Computed values

formula  space group  method  largest atomic moment [μB]  magnetisation [T]  size of the spin polarisation at Fermi level [%]  lead of parallel spins over the best other order [meV per magnetic atom]
ScV2O4 (scandium vanadium oxide)  I41/amd, tetragonal  r2SCAN+U  1.85  0.00  0.00  -87